DFT results

When the 13 O atoms (those within 4 Å of the defect) at interstitial H (charge -1; as H on metal; nearest metals Ga at 1.6 Å, In at 2.9 Å, Zn at 2.9 Å, In at 3.1 Å and Zn at 3.1 Å) in underdense amorphous InGaZnO4 of density 4.75 g/cm³ is calculated with r²SCAN (remark: not checked against measurements; a learned potential made the glass; the structure isn't a minimum in HSE06; usually not the lowest form at this charge; includes a lasting rearrangement of the glass; without the cell's charged background, about 0.2 eV higher per unit of positive charge), the mean O 1s binding energy shift in the initial-state approximation, relative to the same atoms without the defect is -0.12 eV. When the 11 O atoms (those within 4 Å of the defect) at interstitial H (charge -1; as H on metal; nearest metals In at 1.8 Å, In at 2.3 Å, Zn at 2.4 Å, Zn at 3.0 Å and Zn at 3.1 Å) in amorphous indium gallium zinc oxide with an atomic ratio of In:Ga:Zn = 2:1:1 is calculated with r²SCAN (remark: not checked against measurements; a learned potential made the glass; usually not the lowest form at this charge; without the cell's charged background, about 0.2 eV higher per unit of positive charge), the mean O 1s binding energy shift in the initial-state approximation, relative to the same atoms without the defect is -0.15 eV.